Calculated properties

wurtzite Al0.75Sc0.25N with compensating vacancies on 2.08% of the cation sites and compensating vacancies on 2.08% of the N sites (stress-free, one quasi-random Al35Sc12N47 cell, single domain) was studied in DFT (LDA), where its stiffness matrix element C11 equals 303 GPa, its stiffness matrix element C12 equals 151 GPa, its stiffness matrix element C13 equals 123 GPa, its stiffness matrix element C33 equals 188 GPa and its stiffness matrix element C44 equals 98 GPa. Within DFT (LDA), wurtzite AlN co-doped with Sr (12.5% of cation sites) and Sn (12.5% of cation sites) (stress-free, Al36Sr6Sn6N48 SQS supercell, one configuration, monodomain) (remark: not checked against measurements) is found to have a stiffness matrix element C11 of 286 GPa, a stiffness matrix element C12 of 124 GPa, a stiffness matrix element C13 of 102 GPa, a stiffness matrix element C33 of 285 GPa and a stiffness matrix element C44 of 79 GPa. wurtzite-phase GaN ((0001)-oriented film, ε = -1% (biaxial), monodomain) was studied in DFT (LDA) (remark: not checked against measurements), where its stiffness matrix element C11 equals 384 GPa, its stiffness matrix element C12 equals 154 GPa, its stiffness matrix element C13 equals 106 GPa, its stiffness matrix element C33 equals 431 GPa and its stiffness matrix element C44 equals 95 GPa. Within r²SCAN+rVV10, Ca-doped polar orthorhombic HfO2 (Pca2₁) with Ca on 3.12% of cation sites and charge-compensating vacancies on 1.56% of O sites (ε_biax = +1%, (001) film, one Hf31CaO63 SQS, monodomain, axes: 1 long, 3 along P (P = 0 in fluorite)) (remark: not checked against measurements) is found to have a stiffness matrix element C11 of 346 GPa, a stiffness matrix element C22 of 389 GPa, a stiffness matrix element C33 of 379 GPa, a stiffness matrix element C23 of 121 GPa, a stiffness matrix element C13 of 102 GPa and a stiffness matrix element C12 of 124 GPa. Within DFT-PBEsol, polar orthorhombic (Pca21) Hf0.5Zr0.5O2 with Ga on 6.25% of the cation sites and compensating vacancies on 1.56% of the O sites ((111) film at +1% biaxial strain, one quasi-random Hf15Zr15Ga2O63 cell, single domain, axis 1 the long one and 3 along the polarization as counted from fluorite) (remark: not checked against measurements) is found to have a stiffness matrix element C11 of 307 GPa, a stiffness matrix element C22 of 362 GPa, a stiffness matrix element C33 of 372 GPa, a stiffness matrix element C23 of 123 GPa, a stiffness matrix element C13 of 94 GPa and a stiffness matrix element C12 of 118 GPa. polar orthorhombic (Pca21) HfO2 with uncompensated vacancies on 1.56% of the O sites (stress-free, Hf32O63 cell, single domain, axis 1 the long one and 3 along the polarization as counted from fluorite) was studied in r²SCAN+rVV10 (remark: not checked against measurements), where its stiffness matrix element C11 equals 409 GPa, its stiffness matrix element C22 equals 412 GPa, its stiffness matrix element C33 equals 392 GPa, its stiffness matrix element C23 equals 132 GPa, its stiffness matrix element C13 equals 120 GPa and its stiffness matrix element C12 equals 159 GPa. wurtzite AlN with 8.33% Sc on the cation sublattice ((0001)-oriented film at 0% biaxial strain, single Al44Sc4N48 special quasirandom structure, monodomain) was studied in r²SCAN+rVV10 (remark: not checked against measurements), where its stiffness matrix element C11 equals 378 GPa, its stiffness matrix element C12 equals 144 GPa, its stiffness matrix element C13 equals 118 GPa, its stiffness matrix element C33 equals 330 GPa and its stiffness matrix element C44 equals 116 GPa. Within r²SCAN+rVV10, wurtzite AlN with Zn on 8.33% of the cation sites and Ge on 8.33% of the cation sites (stress-free, one quasi-random Al40Zn4Ge4N48 cell, single domain) (remark: not checked against measurements) is found to have a stiffness matrix element C11 of 389 GPa, a stiffness matrix element C12 of 137 GPa, a stiffness matrix element C13 of 105 GPa, a stiffness matrix element C33 of 377 GPa and a stiffness matrix element C44 of 113 GPa. Within DFT (LDA), polar orthorhombic (space group No. 29) HfO2 co-substituted with Y (12.5% of cation sites) and Ce (6.25% of cation sites) plus compensating O-site vacancies (3.12% of O sites) (zero stress, single Hf26Y4Ce2O62 SQS, single domain, axis 1 ∥ long axis, axis 3 ∥ P (fluorite reference)) (remark: not checked against measurements; the polar phase is strongly distorted) is found to have a stiffness matrix element C11 of 384 GPa, a stiffness matrix element C22 of 416 GPa, a stiffness matrix element C33 of 407 GPa, a stiffness matrix element C23 of 145 GPa, a stiffness matrix element C13 of 128 GPa and a stiffness matrix element C12 of 147 GPa. Within DFT (LDA), wurtzite GaN co-doped with Mg (8.33% of cation sites) and Hf (8.33% of cation sites) ((0001)-oriented film at 0% biaxial strain, single Ga40Mg4Hf4N48 special quasirandom structure, monodomain) (remark: not checked against measurements) is found to have a stiffness matrix element C11 of 324 GPa, a stiffness matrix element C12 of 138 GPa, a stiffness matrix element C13 of 110 GPa, a stiffness matrix element C33 of 325 GPa and a stiffness matrix element C44 of 85 GPa. Mg-doped polar orthorhombic Hf0.5Zr0.5O2 (Pca2₁) with Mg on 3.12% of cation sites and charge-compensating vacancies on 1.56% of O sites (ε_biax = -3%, (001) film, one Zr16Hf15MgO63 SQS, monodomain, axes: 1 long, 3 along P (P = 0 in fluorite)) was studied in DFT (LDA) (remark: not checked against measurements), where its stiffness matrix element C11 equals 460 GPa, its stiffness matrix element C22 equals 399 GPa, its stiffness matrix element C33 equals 442 GPa, its stiffness matrix element C23 equals 172 GPa, its stiffness matrix element C13 equals 160 GPa and its stiffness matrix element C12 equals 236 GPa. Within r²SCAN+rVV10, wurtzite GaN with 16.7% Y on the cation sublattice ((0001)-oriented film at +1% biaxial strain, single Ga40Y8N48 special quasirandom structure, monodomain) (remark: not checked against measurements) is found to have a stiffness matrix element C11 of 277 GPa, a stiffness matrix element C12 of 125 GPa, a stiffness matrix element C13 of 109 GPa, a stiffness matrix element C33 of 269 GPa and a stiffness matrix element C44 of 80 GPa.